## clean nickel (111) surface, ordered monolayer of the phosphonic acid C8H19O3P (R-PO(OH)2 → RPO3* + H2, R = octyl)
optB88-vdW on rev-vdW-DF2 geometries results
remark: this kind of calculation missed its lab check
molecular areal density of lowest energy per molecule (candidates 3.21, 3.85 and 4.81): 3.21 molecules/nm²

## 4H-SiC(0001) surface with 1 ML OH (one per outermost Si atom), ordered monolayer of the aminosilane C14H16F17NSi (O-H* + R-SiMe2(NMe2) → O-SiMe2R* + HNMe2, R = 1H,1H,2H,2H-perfluorodecyl)
r²SCAN+rVV10 on rev-vdW-DF2 geometries results
remark: this kind of calculation missed its lab check; on the hexagonally stacked one of this polytype's two terraces; at one density or more, the reference surface relaxed to a lower form
molecular areal density of lowest energy per molecule (candidates 2.04, 2.44 and 3.05): 2.04 molecules/nm²